Task: estimate the MACE-MPA-0 (machine-learned potential) result for GaLi₂BO₄ in I-4.
Answer: bulk modulus K 111 GPa

Q: What does r2SCAN give for Pd₃Ta in I4/mmm (on the lattice of TaNi3)?
A: The phonon-limited in-plane resistivity ρab at 300 K is 4.234 μΩ cm, the phonon-induced electrical resistivity in the c direction at 300 K is 5.843 μΩ cm, the electron-phonon mass enhancement parameter λ is 0.119 and the electron mean free path (EMFP) at 300 K is 29.79 nm.

Task: estimate the MACE-MPA-0 (machine-learned potential) result for ZnPtTi in P-3m1.
Answer: elastic stiffness constant C44 20.74 GPa, ν (Hill average) 0.386, longitudinal wave velocity of the polycrystalline aggregate 4.474 km/s, transverse acoustic velocity vT in polycrystalline form 1.929 km/s and Debye temperature derived from elastic moduli 260.1 K

Q: What does LDA give for Cu₃IrMg₄ in P4/mmm?
A: The volume is 14.4 Å^3/atom.